Simulation summary

formula, system, theory, remark, binding energy (positive if bound) relative to interstitial H 6.8 Å into the 4H-SiC (Fermi level at mid-gap of 4H-SiC) [eV], binding energy (positive if bound) relative to interstitial H 6.8 Å into the 4H-SiC (Fermi level at the CBM of 4H-SiC) [eV]
C at the Si site with added H near the interface between SiO₂ and 4H-SiC(112̄0), "depth 2.3 Å in 4H-SiC, interface 1", r2SCAN, one site in one model; not checked against measurements, 2.02, 1.16